The reaction SnCl4(g) → SnCl3* + Cl* (dissociative adsorption) at two bonded surface atoms (bare Si and bare Si) on otherwise H-saturated Si(110) (periodic surface cell, 1.25 nm²) was studied in r2SCAN+rVV10 (remark: this method missed its lab check on barriers; no saddle was found), where its Ea (relative to the path's starting point) equals 0.00 eV.
The reaction Si-O + HF → Si-F + H-O of one molecule with one Si-O bond in glassy SiO2 of low density (for the bond that gave the lowest TS in the search) was studied in PBE0-D3(BJ) on r2SCAN+rVV10 geometries (remark: barely checked against measurements; the glass is a bond-switching model; probably about 0.2 eV too low, to judge by coupled cluster on molecules; the attacked bond doesn't fully break), where its reaction barrier measured from the molecule's most stable state beside the bond equals 0.81 eV.
Within r2SCAN+rVV10, the reaction PCl3 → PCl2* + Cl* on bare Ge(100), with buckled dimers (p(2×2)) (1.28 nm² cell) (remark: this method missed its lab check on barriers; a lower path may exist) is found to have a reaction barrier from the adsorbed state of 0.38 eV and an ETS − E(separated reactants) of -0.57 eV.
The etch step (*N)2(*NH)Si(NH2) + HF(g) → (*N)(*NH)SiF(NH2) + *NH (HF breaking the Si-N back bond (to *N), with a neighbouring group of the surface as the proton's relay) on (0001) surface of β-Si3N4 with 6.0 NH2 nm⁻² and 6.0 NH nm⁻² (1.50 nm^2 surface supercell) was studied in r2SCAN+rVV10 (remark: this method missed its lab check on barriers), where its energy barrier from the adsorbed state equals 1.96 eV and its transition-state energy vs. reactants at infinite separation equals 1.19 eV.
The etch step *AlCl + HCl(g) → *AlCl-Cl + H (on 1 Cl) (HCl splitting its H-Cl bond) on chlorinated α-Al2O3(0001), with 5.1 terminal Cl and 5.1 bridging OH per nm² (1.37 nm² cell) was studied in HSE06-D3(BJ)//r2SCAN+rVV10 (remark: not checked against measurements), where its activation energy Ea with respect to the adsorbed reactant state equals 0.59 eV, its relative TS energy (separated reactants = 0) equals 0.41 eV and its effective barrier (largest energy rise from an earlier to a later state along the pathway) equals 0.59 eV.
The reaction GeH4(g) → GeH3* + H* (dissociative adsorption) at the two atoms of one dimer (bare Si and bare Si) on clean Si-terminated Ge(001)-(2×1) (periodic surface cell, 2.56 nm²) was studied in HSE06-D3(BJ)//r2SCAN+rVV10 (remark: r2SCAN+rVV10 missed its lab check on barriers), where its energy barrier measured from the adsorbed state equals 0.34 eV, its saddle-point energy relative to the separated reactants equals -0.21 eV, its reverse barrier equals 2.24 eV and its overall reaction barrier, maximum energy rise from any state to a subsequent state equals 0.34 eV.